Within r2SCAN, an O atom (bonded to 3 In and 1 Zn; 3.02 Å from the defect) at an O vacancy (charge 0; the missing O was bonded to 4 In; nearest metals In at 2.0 Å, In at 2.1 Å, In at 2.2 Å, In at 2.6 Å and Ga at 3.5 Å) in amorphous mixed oxide of indium, gallium and zinc in the atomic proportions 3:1:2 (remark: not checked against measurements; a learned potential made the glass; includes a lasting rearrangement of the glass; with the core hole its sign may differ) is found to have an initial-state O 1s core-level binding energy shift relative to the O average in the defect-free film of 0.41 eV and an O 1s binding energy shift without final-state effects, relative to the same atom in the absence of the defect of 0.32 eV.
Within DD-PBE0, the O-site F dopant in amorphous InGaZnO (In/Ga/Zn = 1/4/1) (mean over sites) (remark: a learned potential made the glass; not checked against measurements; some of the neutral vacancies are shallow in r2SCAN, and may ionise in a larger cell) is found to have a Fermi level, counted upwards from the conduction band minimum, at which the ion takes two electrons and parts into a neutral O vacancy and a distant ion (charge +1) of -0.16 eV.
Within r2SCAN-D4/SMD//B3LYP-D4, the aqueous reaction with reactants S(O)2(OH)(OOH) and Ge(OH)2(GeH3)2 and products H2SO4 and Ge(OH)2(GeH3)(OGeH3) (undissociated molecules at 1 mol/L in pure water, no explicit solvent) (remark: checked against only a few measurements) is found to have a ΔG_rxn at 25 °C of -387.8 kJ mol⁻¹.
Within PBE0-D3(BJ) on r2SCAN+rVV10 geometries, the reaction Si-O + HBr → Si-Br + H-O of one molecule with one Si-O bond in OSG network (SiCOH) of composition Si30C10O55H30 with a third as many CH3 groups as silicon atoms (at one 1.63 Å bond picked as typical, with the attacked Si bonded to 3 O and 1 C, and the leaving O to 2 Si at an angle of 144° to the bond) (remark: barely checked against measurements; the glass is a bond-switching model; probably about 0.2 eV too low, to judge by coupled cluster on molecules; the attacked bond doesn't fully break; a higher saddle may lie on the way) is found to have a relative TS energy ΔETS (w.r.t. the gas-phase reactant and guest-free glass) of 1.51 eV and a ΔE‡ relative to the molecule's lowest minimum beside the bond of 1.49 eV.
the reaction Rh(acac)(cod)* → Rh(cod)* + acac* on Rh(111) precovered with 5.1 O per nm² (1.57 nm² cell, acac: acetylacetonate, cod: 1,5-cyclooctadiene) was studied in harmonic transition-state theory on RPBE//rev-vdW-DF2 (remark: DFT didn't follow the whole path; may be too fast, as any rise to the separated fragments isn't counted; the reactant is unbound in this method, so this means little), where its decadic logarithm of the forward rate coefficient in s⁻¹ at 200 °C equals 13.0, its decadic logarithm of the forward rate coefficient in s⁻¹ at 300 °C equals 13.1 and its decadic logarithm of the forward rate coefficient in s⁻¹ at 400 °C equals 13.1.
Fe replacing Si (FeSi) in β-trisilicon tetranitride (in its lowest form at each charge) was studied in DD-r2SCAN (remark: the spin is unsure; not checked against measurements), where its relaxation volume ΔV_rel of the 0 charge state equals 7.8 Å3.
Within LAK on r2SCAN geometries, an In atom (bonded to 6 O at 2.09 to 2.28 Å) in amorphous In-Ga-Zn oxide (In:Ga:Zn = 3:2:1) (defect-free, quenched sample 8) (remark: such values missed their lab check, which had only other elements; a learned potential made the glass) is found to have a C_Q(¹¹⁵In) of -194 MHz.
An H atom (of a hydroxyl; nearest O at 0.983 and 2.12 Å; its O has Ga at 1.86 Å (which has 4 O), Zn at 2.05 Å (4 O)) at interstitial H (charge -1; as a hydroxyl; nearest metals Ga at 2.4 Å, Zn at 2.4 Å, Zn at 2.8 Å, Zn at 3.0 Å and Zn at 3.1 Å) in amorphous Ga-Zn oxide (Ga:Zn = 1:5) was studied in LAK on r2SCAN geometries (remark: such values missed their lab check, which had only other elements; a learned potential made the glass; metals trap two of the electrons, and in HSE06 such forms are almost never as stable as charge +1; includes a lasting rearrangement of the glass), where its ²H quadrupole coupling constant C_Q equals 0.244 MHz and its asymmetry parameter of the nuclear quadrupole interaction equals 0.04.
A Ga atom (bonded to 4 O; 3.99 Å from the defect) at an O vacancy (charge 0; the missing O was bonded to 3 Ga; nearest metals Ga at 1.5 Å, Ga at 1.8 Å, Ga at 2.4 Å, Ga at 2.9 Å and In at 3.6 Å) in indium gallium oxide (amorphous, 1 In per 5 Ga) was studied in r2SCAN (remark: such values missed their lab check; a learned potential made the glass), where its ⁷¹Ga C_Q equals 11.9 MHz and its asymmetry parameter of the nuclear quadrupole interaction equals 0.56.
Within DD-PBE0 on HSE06 geometries, the complex formed by a substitutional N dopant and a substitutional Sn dopant (NC–SnC) in cubic diamond (carbon) (charge 0, spin 1/2, about Cs symmetry, nucleus: C with 4 C at 1.49 to 1.56 Å, 1.49 Å from the atom with the most spin, mean of 2 alike) is found to have an isotropic HFCC for ¹³C of -23.5 MHz, a dipolar part of the ¹³C hyperfine interaction, (A∥ − A_iso)/2 of 1.24 MHz and a local spin population from Voronoi analysis of 0.002 electrons.
Within PBEsol, Pr-doped monoclinic ZrO2 (P21/c) with Pr on 12.5% of cation sites and charge-compensating vacancies on 3.12% of O sites (stress-free, one quasi-random Zr28Pr4O62 cell) is found to have a mean static dielectric constant at fixed strain of 21.2, a smallest principal value of εr^S (static) of 18.1, an intermediate principal static dielectric constant (strain-clamped) of 21.8 and a highest principal static relative permittivity at constant strain of 23.6.
Within rev-vdW-DF2, the activated complex for fluorine diffusion into the silicon-terminated (110) face of Mo3Si (the most weakly bound atom of an adsorbed layer of 10.3 F atoms/nm² (7 per cell), with the others left on the surface, between its most stable site up to 2.15 Å deep and that 2.15 to 4.3 Å deep) is found to have a lower transverse-mode frequency of fluorine in the rigid-lattice approximation of 483 cm-1 and a F vib. freq. (fixed host, higher of 2 modes ⊥ to path) of 494 cm-1.
Within ωB97M-V/C-PCM//B3LYP-D4, the reaction of Si(OH)3(Si(SiH3)3) with H2O in water to yield Si(OH)4 and SiH(SiH3)3 (undissociated molecules at 1 mol/L in pure water, no explicit solvent) (remark: checked against only a few measurements) is found to have a ΔG_rxn at 25 °C of -117.2 kJ mol⁻¹.
An O atom (of a hydroxyl; neighbours In at 2.21 Å (which has 5 O), In at 2.25 Å (6 O), In at 2.45 Å (6 O); H at 0.975 Å; 0.98 Å from the defect) at interstitial H (charge +1; as a hydroxyl; nearest metals In at 2.6 Å, In at 2.6 Å, In at 2.6 Å, In at 2.7 Å and Zn at 2.8 Å) in indium zinc oxide (amorphous, 2 In per 1 Zn) was studied in LAK ΔSCF on r2SCAN geometries (remark: a learned potential made the glass; includes a lasting rearrangement of the glass; without the cell's charged background, about 0.2 eV higher per unit of positive charge), where its O 1s core-level binding energy shift relative to the O average in the defect-free film equals 2.06 eV.
wurtzite CdSe (P63mc) with Ga on 2.78% of the Cd sites (4.9×10²⁰ cm⁻³) (periodic array of neutral dopants, at the undoped r2SCAN+rVV10 lattice, no spin-orbit coupling) was studied in TASK on r2SCAN geometries (remark: not checked against measurements), where its doping-induced valence band edge shift (aligned at the host cores) equals -0.034 eV, its Bloch character retained by the valence band edge equals 96 %, its Ga character of the VBM equals 0.1 %, its shift of the conduction band minimum on doping, referenced to the host atomic cores equals -0.163 eV, its band-unfolding weight of the CBM state equals 92 % and its Ga character of the CBM equals 6.7 %.
A Ga atom (bonded to 4 O; 3.16 Å from the defect) at interstitial H (charge -1; as H on metal; nearest metals Ga at 1.5 Å, Ga at 2.4 Å, Ga at 3.1 Å, Ga at 3.2 Å and Ga at 3.3 Å) in a-Ga2O3 was studied in r2SCAN (remark: not checked against measurements; a learned potential made the glass; usually not the lowest form at this charge; without the cell's charged background, about 0.2 eV higher per unit of positive charge; with the core hole its sign may differ), where its initial-state Ga 1s core-level binding energy shift relative to the Ga average in the defect-free film equals 0.12 eV and its Ga 1s binding energy shift without final-state effects, relative to the same atom in the absence of the defect equals -0.19 eV.
The complex formed by F replacing O and Ga replacing Hf (FO–GaHf) in ordered Hf0.5Zr0.5O2 (Pc) (polar orthorhombic phase, Hf and Zr in alternate (001) planes, charge -1, spin 1/2, on the O site with 2 Hf and 1 Zr at a mean 2.11 Å, about C1 symmetry, nucleus: Zr with 7 O at 2.01 to 2.30 Å, 3.45 Å from the atom with the most spin) was studied in HSE06 (remark: this charge is never the stable one; the sign means little, as η is near 1), where its ⁹¹Zr quadrupole coupling constant CQ equals 25.6 MHz and its nuclear quadrupole coupling asymmetry η equals 0.92.
A surface Al atom (bonded to F and 3 N; 1.7 Å below the adsorbate-free surface's top heavy atom) beside intact adsorbed acetic acid on AlN(0001) surface with three F atoms per four surface Al atoms (coverage 1.00 per nm²) was studied in r2SCAN ΔSCF on r2SCAN+rVV10 geometries (remark: its lab check passed, but had no case like this; the slab has an unscreened polarization field; a bond of the surface opens), where its final-state term of ΔEB(Al 2p3/2) relative to the substrate peak equals 0.43 eV.
An ordered monolayer of the phosphonic acid C11H26NO3P (R-PO(OH)2 → RPO3H* + ½ H2, R = 11-aminoundecyl) on bare Mo(110) (4.77 molecules per nm², 1 per cell) was studied in rev-vdW-DF2 (remark: not checked against measurements), where its average reaction energy per adsorbate (uncoated surface and gas as reference, negative = favourable) equals -3.80 eV, its reaction energy per unit area relative to the uncoated surface and gas-phase molecules (negative = favorable) equals -18.1 eV/nm² and its work function Φ of the uncoated substrate equals 4.83 eV.
Within r2SCAN, La migration by the interstitial mechanism in alpha-quartz GeO2 (P3121) (path: the lowest for long-range travel along one line, charge +3) (remark: a rival form or path lies close; depends on the cell's size; not checked against measurements) is found to have a lowest principal value of the elastic dipole difference, saddle point minus orientation-averaged ground state (positive = expansive) of -9.4 eV, a middle eigenvalue of ΔP = P_saddle − ⟨P_ground state⟩, with ⟨ ⟩ the average over orientations (positive for lattice expansion) of -1.0 eV and a ΔP_max, largest principal elastic dipole of the transition state after subtracting the orientation-averaged ground-state dipole (positive for dilatation of the crystal) of 7.4 eV.
rutile GeO2 (P42/mnm) with Cl on 3.12% of the O sites (2.2×10²¹ cm⁻³) (periodic array of neutral dopants, at the undoped r2SCAN lattice, no spin-orbit coupling) was studied in r2SCAN (remark: the same calculation in HSE06 missed its lab check), where its calculated Δ(EC − EV) on doping for the host-like band edges equals -0.025 eV.
Within LAK on r2SCAN geometries, an In atom (bonded to 6 O; 3.72 Å from the defect) at an O vacancy holding one H (charge +1; as H on metal; the missing O was bonded to 2 In, 1 Ga and 1 Zn; nearest metals Ga at 1.7 Å, In at 2.2 Å, In at 2.3 Å, Zn at 2.7 Å and Ga at 3.2 Å) in amorphous mixed oxide of indium, gallium and zinc in the atomic proportions 3:1:1 (remark: such values missed their lab check, which had only other elements; a learned potential made the glass; includes a lasting rearrangement of the glass) is found to have a C_Q(¹¹⁵In) of 241 MHz.
An In atom (bonded to 4 O; 3.74 Å from the defect) at two interstitial H from a split H2 (charge 0; as one H on metal and a hydroxyl; the metals nearest to either H are Zn at 1.9 Å, In at 1.9 Å, Ga at 2.4 Å, In at 2.5 Å and Zn at 3.2 Å) in low-density amorphous InGaZnO4 (4.75 g/cm³) was studied in HSE06 on r2SCAN geometries (remark: such values missed their lab check, which had only other elements; a learned potential made the glass), where its C_Q(¹¹⁵In) equals 363 MHz.
the reaction 5 Ti(CH3)2Cp2(g) + 12 SiHCl3(g) → Ti5Si3(s) + 9 SiCl4(g) + 10 CpH(g) + 5 C2H4(g) + 6 H2(g) was studied in rev-vdW-DF2 (remark: this method missed its lab check, putting depositions too far uphill), where its reaction energy from total electronic energies equals 8.30 eV, its Gibbs free energy of reaction at 200 °C and 1 bar partial pressure of each gas equals -0.63 eV, its Gibbs free energy of reaction at 300 °C and 1 bar partial pressure of each gas equals -2.33 eV and its Gibbs free energy of reaction at 400 °C and 1 bar partial pressure of each gas equals -3.98 eV.